Simulation summary

With r2SCAN+U, we obtain for a random alloy of GdV0.5Ti0.5O3 (space group Pnma) a mixing energy of -9.8 meV/atom, an interaction parameter of -0.196 eV per shared site, a net spin moment of 1.10 μB/atom, a density of 7.22 g/cm³ and a volume above Vegard's law of 0.1 %.
With r²SCAN, we obtain for a random alloy of Y0.738La0.262OF (space group P4/nmm) a mixing energy of 17.0 meV/atom, an interaction parameter of 0.264 eV per shared site, a density of 5.36 g/cm³ and a volume above Vegard's law of 0.7 %.
Calculations on a random alloy of Hf0.5Mg0.5B2 (space group P6/mmm) with r²SCAN yield a mixing energy of 45.4 meV/atom, an interaction parameter of 0.545 eV per shared site, a density of 6.97 g/cm³ and a volume above Vegard's law of 0.6 %.
With r2SCAN+rVV10, we obtain for a random solid solution of Cu$_x$Ag$_{1-x}$GaTe$_2$ (x = 0.35) (space group I-42d, #122) a mixing energy of 5.7 meV/atom, an interaction parameter of 0.100 eV per shared site, a density of 5.98 g/cm³ and a volume above Vegard's law of 0.0 %.
Calculations on a random solid solution of Bi$_4$Ge$_{0.2}$Sn$_{0.8}$Te$_7$ (space group P-3m1, #164) with r2SCAN+rVV10 yield a mixing energy of 1.4 meV/atom, an interaction parameter of 0.105 eV per shared site, a density of 7.43 g/cm³ and a volume above Vegard's law of 0.0 %.
Calculations on a random alloy of LaTi0.5Cr1.5Al20 (space group Fd-3m) with r²SCAN yield a mixing energy of 3.4 meV/atom, an interaction parameter of 0.211 eV per shared site, a net spin moment of 0.10 μB/atom, a density of 3.40 g/cm³ and a volume above Vegard's law of 0.0 %.
Calculations on a random solid solution of (In$_x$Lu$_{1-x}$)$_2$O$_3$ (x = 0.896) (space group Ia-3, #206) with r²SCAN yield a mixing energy of 8.8 meV/atom, an interaction parameter of 0.236 eV per shared site, a density of 7.30 g/cm³ and a volume above Vegard's law of 0.1 %.
Calculations on a random solid solution of (Ag$_x$Cu$_{1-x}$)$_2$ZnSiS$_4$ (x = 0.625) (space group Pc, #7) with r²SCAN yield a mixing energy of 10.9 meV/atom, an interaction parameter of 0.186 eV per shared site, a density of 4.26 g/cm³ and a volume above Vegard's law of -0.1 %.
Calculations on a random solid solution of AgGa$_x$In$_{1-x}$O$_2$ (x = 0.1) (space group R-3m, #166) with r²SCAN yield a mixing energy of 7.1 meV/atom, an interaction parameter of 0.315 eV per shared site, a density of 7.19 g/cm³ and a volume above Vegard's law of -0.1 %.
With r²SCAN, we obtain for a random solid solution of Zn$_x$Sn$_{1-x}$O (x = 0.867) (space group P6$_3$mc, #186) (remark: The cell didn't keep the structure that is given, since its atoms moved up to 1.2 Å from their sites, so its values are those of a distorted form) a mixing energy of 4.1 meV/atom, an interaction parameter of 0.071 eV per shared site, a density of 5.88 g/cm³ and a volume above Vegard's law of -2.0 %.
With r²SCAN, we obtain for a random solid solution of V$_3$Si$_{0.25}$Ga$_{0.75}$ (space group Pm-3n, #223) a mixing energy of 7.6 meV/atom, an interaction parameter of 0.162 eV per shared site, a net spin moment of 0.00 μB/atom, a density of 6.52 g/cm³ and a volume above Vegard's law of -1.0 %.
Calculations on a random solid solution of ZnTi$_x$Ge$_{1-x}$O$_3$ (x = 0.625) (space group R-3, #148) with r²SCAN yield a mixing energy of 14.1 meV/atom, an interaction parameter of 0.302 eV per shared site, a density of 5.59 g/cm³ and a volume above Vegard's law of 0.1 %.